wurtzite ZnO, Cu–S defect pair (Cu(Zn)–S(O)), charge +1, spin 1, about Cs symmetry, nucleus: S with 1 Cu at 2.24 Å and 3 Zn at 2.29 Å, part of the defect, 2.24 Å from the atom with the most spin by r2SCAN on HSE06 geometries (remark: another electronic state than HSE06's) => ³³S quadrupolar coupling constant C_Q -17.6 MHz, Voronoi spin population of the atom 0.320 electrons
near-interfacial V_O in an amorphous La₂O₃/HfO₂ bilayer, both layers amorphous, 0.5 Å into the amorphous La2O3 from interface 1, total charge 0, reaction: the O vacancy + H2 → 2 H on its cations by HISS (remark: one path at one site in one model; the start was held apart, and is no minimum; the H2 is bound to the site; not checked against measurements) => E_IS − E(site⁰) − E(H₂, gas) 0.20 eV
reconstructed clean monoclinic HfO₂(001) in which each replaced O then gave way to 2 F, at 2.8 per nm², recoil ejection of HfF3 from the surface, E_kick = 30.52 eV away from the surface along its normal, on HfF₃ as a whole incl. bridging ligands, single run, 4 Hf-O and 3 F-Hf anchoring bonds, Hf 1.60 Å below the topmost atom, 1.06 nm² cell, 0 K by r2SCAN molecular dynamics => upward displacement of the HfF₃ after 227.13 fs 6.52 Å, upward displacement of the HfF₃ after 260.18 fs 7.02 Å
wurtzite AlN, Ni dopant on an Al site, charge -1, spin 1, about Cs symmetry, nucleus: N with 3 Al at 1.83 to 1.86 Å and 1 Ni at 2.01 Å, 2.01 Å from the atom with the most spin, mean of 2 alike by r2SCAN on HSE06 geometries (remark: in a test radical the isotropic part was over 25% off the all-electron value) => ¹⁴N isotropic hyperfine coupling constant 6.58 MHz, dipolar hyperfine coupling T of ¹⁴N (A∥ = A_iso + 2T) 2.03 MHz